First-principles data

Calculations on Sc2O3 in C2/m, #12 with r²SCAN yield a min. Sc–1NN distance of 2.005 Å and a largest Sc–ligand distance in the first coordination shell of 2.353 Å.